First-principles data

Task: estimate the r2SCAN meta-GGA result for a (10-11)-oriented surface of Co3 Ga4 (R-3m, rhombohedral) (Ga-terminated, with Co, Ga, Co, Ga and Co beneath).
Answer: specific surface energy 1.60 J/m^2

Task: estimate the r2SCAN meta-GGA result for the neutral V$_\text{Y}$ defect in Ga1 Pd2 Y1 (Pnma, orthorhombic) (under yttrium-rich conditions).
Answer: energy of formation 3.56 eV